Computed values

Calculations on a Ga atom (bonded to 5 O; 3.67 Å from the defect) at an O vacancy (charge 0; the missing O was bonded to 1 In, 1 Ga and 1 Zn; nearest metals Ga at 1.5 Å, Zn at 1.8 Å, In at 1.8 Å, In at 3.4 Å and Zn at 3.4 Å) in melt-quenched amorphous InGaZnO4 (quench rate 3 K/ps) with LAK on r2SCAN geometries (remark: such values missed their lab check; a learned potential made the glass) yield a C_Q(⁷¹Ga) of -12.6 MHz.